{"formula": "Li4Ba3SrP4(11-28) slab", "sg": "P-3m1, trigonal", "xc": "r2SCAN", "surface energy [J/m²]": 0.72}
{"formula": "Sr2YS3", "sg": "I4/mmm, tetragonal", "xc": "r2SCAN+rVV10", "shear modulus [GPa]": 43, "Young's modulus [GPa]": 107}